First-principles data

r2SCAN+rVV10 run on P-3m1 CaMg2Sb2(0001) on F-43m InSb(111)A finished: work of separation = 0.879 J/m², shortest distance across = 2.86 Å, interface dipole = -0.340 eV
r2SCAN+rVV10 run on P6̄m2 WN (0001) on top of P3̄m1 Ge₂Sb₂Te₅ (0001) (remark: this method failed a lab check: work of separation) finished: work of separation = 2.17 J/m²